[PBEsol] O₆SnSrTe(11-20) (P312), 10.7 Å film: specific surface energy = 1.23 J m⁻²
[r2SCAN+SOC] Ru₃W(100) (I4/mmm), 5.7 Å film: specific surface energy = 3.40 J m⁻²